Simulation summary

PET-OMat-S (machine-learned potential) gives Cd3Pt3SbSn (#6) (-1% (100) biaxial strain) a cell volume per atom of 21.1 A^3/atom.
r²SCAN gives BaMoS4 (I41/a) a cell volume per atom of 28.6 A^3/atom.